formula; symmetry; case; functional; remark; result
Al6As5Sb; P3m1; +3% biaxial strain in the (0001) plane; GFN1-xTB (tight binding); -; "total energy per atom referenced to zero strain 14.40 meV per atom; average in-plane stress (tensile positive) 3.263 GPa"
ScAlCO; P63mc; -1.6% uniaxial strain along [1-100]; DFT (PBEsol); -; "total energy per atom referenced to zero strain 3.028 meV per atom; uniaxial stress (tension positive) -5.131 GPa"
MgTe; F-43m; -1% uniaxial strain along [001]; LAK; -; "total energy per atom referenced to zero strain 0.272 meV per atom; uniaxial stress (tension positive) -0.246 GPa"
BaTaNbO6; Cm; +1.5% uniaxial strain along [001], other dimensions held; r2SCAN meta-GGA; -; "total energy per atom referenced to zero strain 1.464 meV per atom; uniaxial stress (tension positive) 1.930 GPa"
SnS2; R-3m; -1.6% biaxial strain in the (0001) plane; PET-MAD-S 1.6+D3(BJ) (machine-learned potential); -; "total energy per atom referenced to zero strain 6.280 meV per atom; average in-plane stress (tensile positive) -2.802 GPa"
Pb4SeTe3; P4/mmm; +3% biaxial strain in the (110) plane, other dimensions held; DFT (PBEsol); -; "total energy per atom referenced to zero strain 21.33 meV per atom; average in-plane stress (tensile positive) 3.227 GPa"
Ga3AlP2As2; R3m; +3% biaxial strain in the (11-20) plane, other dimensions held; r2SCAN+D3(BJ)-ATM; -; "total energy per atom referenced to zero strain 22.85 meV per atom; average in-plane stress (tensile positive) 5.367 GPa"
orthorhombic HgO; -; +3.38% shear strain between [100] and [001]; DFT-LDA; -; "total energy per atom referenced to zero strain 0.532 meV per atom; shear stress 0.332 GPa"
ordered Ta0.5Nb0.5Bi; Pmm2; -2% biaxial strain in the (010) plane; DFT (PBEsol); doubtful: it relaxed to a cell whose proportions differ from the given one's by over 8%; "total energy per atom referenced to zero strain 6.759 meV per atom; average in-plane stress (tensile positive) -2.258 GPa"
In2Si2O7; C2/m; -2.4% uniaxial strain along [010], other dimensions held; r2SCAN meta-GGA; -; "total energy per atom referenced to zero strain 5.188 meV per atom; uniaxial stress (tension positive) -5.819 GPa"
Sn7Se5Te2; R-3m; +2.25% shear strain between [11-20] and [0001]; DFT (PBEsol); -; "total energy per atom referenced to zero strain 2.192 meV per atom; shear stress 1.132 GPa"
N; C2/c; +1% uniaxial strain along [001]; r2SCAN+D3(BJ); -; "total energy per atom referenced to zero strain 0.152 meV per atom; uniaxial stress (tension positive) 0.016 GPa"
CsPbCO3F; P-6m2; +1.5% biaxial strain in the (0001) plane; r2SCAN meta-GGA; -; "total energy per atom referenced to zero strain 2.363 meV per atom; average in-plane stress (tensile positive) 1.355 GPa"
rhombohedral WS2; -; +2.4% biaxial strain in the (0001) plane, other dimensions held; rev-vdW-DF2; -; "total energy per atom referenced to zero strain 17.30 meV per atom; average in-plane stress (tensile positive) 6.493 GPa"
cubic HgTe; F-43m; +1% uniaxial strain along [111]; SG4; -; "total energy per atom referenced to zero strain 0.540 meV per atom; uniaxial stress (tension positive) 0.521 GPa"
chalcopyrite CdSiAs2; -; +1% biaxial strain in the (100) plane; PET-MAD-S 1.6 (machine-learned potential); -; "total energy per atom referenced to zero strain 1.342 meV per atom; average in-plane stress (tensile positive) 0.886 GPa"
fcc Pt; -; +2.25% biaxial strain in the (111) plane; PET-OMAD-S (machine-learned potential); -; "total energy per atom referenced to zero strain 10.96 meV per atom; average in-plane stress (tensile positive) 5.210 GPa"
Ag2CdSiS4; Pmn21; +1.6% biaxial strain in the (010) plane; r2SCAN meta-GGA; -; "total energy per atom referenced to zero strain 2.599 meV per atom; average in-plane stress (tensile positive) 1.181 GPa"
Y2AlSi2; Immm; +1% biaxial strain in the (001) plane, other dimensions held; PET-OMAD-S (machine-learned potential); -; "total energy per atom referenced to zero strain 2.517 meV per atom; average in-plane stress (tensile positive) 1.992 GPa"
CaHfGeO5; C2/c; +2% biaxial strain in the (001) plane; DFT (PBEsol); -; "total energy per atom referenced to zero strain 6.489 meV per atom; average in-plane stress (tensile positive) 3.842 GPa"
ordered Mg0.5Zn0.5Te; P-4m2; +1% biaxial strain in the (100) plane; r2SCAN meta-GGA; -; "total energy per atom referenced to zero strain 1.535 meV per atom; average in-plane stress (tensile positive) 0.813 GPa"
ordered Mg0.75Zn0.25O; Pmmm; -1% uniaxial strain along [010]; DFT (PBEsol); -; "total energy per atom referenced to zero strain 0.784 meV per atom; uniaxial stress (tension positive) -2.379 GPa"
chalcopyrite BeSiN2; I-42d; +2% biaxial strain in the (110) plane, other dimensions held; PET-MAD-S 1.6 (machine-learned potential); -; "total energy per atom referenced to zero strain 12.34 meV per atom; average in-plane stress (tensile positive) 11.23 GPa"
AlSb; F-43m; -3% uniaxial strain along [111], other dimensions held; r2SCAN meta-GGA; -; "total energy per atom referenced to zero strain 9.478 meV per atom; uniaxial stress (tension positive) -3.482 GPa"